DFT results

We ran r²SCAN with spin–orbit coupling on free holes in silver zinc gallium selenide (AgZn$_2$GaSe$_4$) (space group #6) (remark: The undoped crystal's own electrons and holes change the coefficient by 10 μV/K or more up to 10¹⁹ per cm³ at 300 K, up to 10²⁰ at 600 K and up to 10²⁰ at 900 K, and the second set's often at heavier doping and lower temperature too. Those values, of which some even have their sign reversed, hang on the gap, and on giving electrons and holes the same relaxation time. r2SCAN usually makes a gap too narrow. HSE06 gives these bands a gap of 0.53 eV) and found that its S at carrier concentration 1e+18 cm⁻³ and T = 600 K is -52 μV/K, its S at carrier concentration 1e+19 cm⁻³ and T = 600 K is 21 μV/K, its S at carrier concentration 1e+20 cm⁻³ and T = 600 K is 172 μV/K and its S at carrier concentration 1e+21 cm⁻³ and T = 600 K is 66 μV/K.
When Sc$_6$Rh$_7$Al$_{16}$ intermetallic (space group #225) is calculated with DFT (r2SCAN), the average on-site IFC (Sc) is 95 N/m, the average on-site IFC (Rh) is 149 N/m and the average on-site IFC (Al) is 139 N/m.
We ran r²SCAN+U and HSE06 on bismuth chromium oxide (BiCrO$_4$) (space group #63) (remark: has imaginary modes) and found that its static ε$_r$ is 26.2.
When YPSe2S2 (space group P-1) (at 300 K) is calculated with r²SCAN+rVV10, the frequency below which phonons contribute 50% of κ$_L$ is 31 cm-1 and the frequency below which phonons contribute 90% of κ$_L$ is 88 cm-1.
When MgTeO$_4$ (space group #65) (T/K = 300) is calculated with DFT (r2SCAN), the lattice contribution to the thermal conductivity parallel to a is 30 W/mK, the b-axis lattice thermal conductivity is 11 W/mK and the LTC along the c-axis is 50 W/mK.
When Co2Si-type dinickel germanide is calculated with DFT (r2SCAN), the median phonon energy weighted by contribution to the resistivity at 77 K is 12 meV.
When Rb2GeS3 (space group C2/m) (at 300 K) is calculated with r²SCAN+rVV10, the median phonon MFP for thermal transport is 6.7 nm, the thermal-conductivity-weighted median phonon group velocity is 1.8 km/s and the median phonon scattering time for heat-carrying modes is 3.5 ps.
We ran r²SCAN with spin–orbit coupling on electrons in SnGe3Te4 (space group R3m) (remark: The undoped crystal's own electrons and holes change the coefficient by 10 μV/K or more up to 10¹⁸ per cm³ at 300 K, up to 10¹⁹ at 600 K and up to 10²⁰ at 900 K, and the second set's often at heavier doping and lower temperature too. Those values, of which some even have their sign reversed, hang on the gap, and on giving electrons and holes the same relaxation time. r2SCAN usually makes a gap too narrow. HSE06 gives these bands a gap of 0.17 eV) and found that its S at carrier concentration 1e+18 cm⁻³ and T = 300 K is -278 μV/K, its S at carrier concentration 1e+19 cm⁻³ and T = 300 K is -197 μV/K, its S at carrier concentration 1e+20 cm⁻³ and T = 300 K is -88 μV/K and its S at carrier concentration 1e+21 cm⁻³ and T = 300 K is -56 μV/K.
We ran DFT (r2SCAN) on SrSbAsO6 (space group P312) and found that its square root of the per-axis mean-square displacement (MSD) of Sr at 298 K is 0.085 Å, its square root of the per-axis mean-square displacement (MSD) of Sb at 298 K is 0.065 Å, its square root of the per-axis mean-square displacement (MSD) of As at 298 K is 0.065 Å and its square root of the per-axis mean-square displacement (MSD) of O at 298 K is 0.084 Å.
We ran r²SCAN+rVV10 on Ba3BiO3Cl3 (space group Pnma) and found that its root mean square displacement (RMSD) of Ba along the crystallographic a axis at 298 K is 0.116 Å, its RMS atomic displacement (Ba, b axis, 298 K) is 0.113 Å, its root-mean-square displacement of barium along the c axis at 298 K is 0.122 Å, its root mean square displacement (RMSD) of Bi along the crystallographic a axis at 298 K is 0.108 Å, its RMS atomic displacement (Bi, b axis, 298 K) is 0.113 Å and its root-mean-square displacement of bismuth along the c axis at 298 K is 0.107 Å.
We ran r²SCAN with spin–orbit coupling on α-RhBi$_2$ (remark: The undoped crystal's own electrons and holes change the coefficient by 10 μV/K or more up to 10²⁰ per cm³ at 300 K, up to 10²¹ at 600 K and up to 10²¹ at 900 K, and the second set's often at heavier doping and lower temperature too. Those values, of which some even have their sign reversed, hang on the overlap, and on giving electrons and holes the same relaxation time. HSE06 gives these bands no gap) and found that its thermopower S (undoped, T = 300 K) is 18 μV/K, its thermopower S (undoped, T = 600 K) is 0 μV/K and its thermopower S (undoped, T = 900 K) is -13 μV/K.
We ran HSE06 with spin–orbit coupling on electrons in Zn2InPN4 (space group Pmn21) and found that its S at carrier concentration 1e+18 cm⁻³ and T = 900 K is -479 μV/K, its S at carrier concentration 1e+19 cm⁻³ and T = 900 K is -284 μV/K and its S at carrier concentration 1e+20 cm⁻³ and T = 900 K is -116 μV/K.